First-principles data

r2SCAN+rVV10 predicts that mercury molybdenum oxide (Hg8Mo3O13) (space group P-1) has a formation energy from the elements of -1.24 eV/atom.
r²SCAN predicts that ZnGeN2 (space group Pca21) has a formation energy from the elements of -0.32 eV/atom.